Simulation summary

[WC] Ti₂Ni₁₂AlGa [I4/mmm] (remark: doubtful: it includes the strain energy of another functional's geometry): mixing energy relative to TiNi₆Ga and TiNi₆Al in the P4/mmm structure = 0.775 meV per atom